Simulation summary

O vacancy in a-SnO2, averaged across sites by HSE06 (relaxed in HSE06) (remark: a learned potential made the glass; probably too shallow; leaves out levels buried in the valence band, so may be too shallow; some of its traps are shallow in r2SCAN, and may ionise in a larger cell) → occupied Kohn-Sham defect level with respect to the conduction band edge, charge 0 -1.11 eV
a-In-Si-O (In:Si = 14:1) containing an H_i defect, averaged across sites by r2SCAN meta-GGA (remark: a learned potential made the glass; not checked against measurements; leaves out levels buried in the valence band, so may be too shallow; some of its traps are shallow in r2SCAN, and may ionise in a larger cell) → occupied single-particle defect level vs. conduction band minimum, q = -1, hydroxyl adjacent to two trapped electrons -0.10 eV
oxygen vacancy in amorphous indium–tungsten–zinc oxide (In:W:Zn atomic ratio 3:1:2), averaged over 3 sites with 2 In and 1 Zn around the O site by HSE06 hybrid DFT (remark: a learned potential made the glass; probably too shallow; leaves out levels buried in the valence band; some of its traps are shallow in r2SCAN, and may ionise in a larger cell) → occupied Kohn-Sham defect level with respect to the conduction band edge, charge 0 -1.96 eV
an O vacancy holding one H in amorphous In-Ga-Sn-Zn oxide (In:Ga:Sn:Zn = 2:1:1:2), mean over sites by HSE06 hybrid DFT (remark: a learned potential made the glass; not checked against measurements; leaves out levels buried in the valence band, so may be too shallow; some of its traps are shallow in r2SCAN, and may ionise in a larger cell) → occupied Kohn-Sham defect level with respect to the conduction band edge, charge -1 -0.75 eV
V_O+H complex in a-InWO with In:W = 5:1, site-averaged (4 sites), 4 In around each site by HSE06 hybrid DFT (remark: a learned potential made the glass; not checked against measurements; leaves out levels buried in the valence band; some of its traps are shallow in r2SCAN, and may ionise in a larger cell) → occupied Kohn-Sham defect level with respect to the conduction band edge, charge -1 -1.41 eV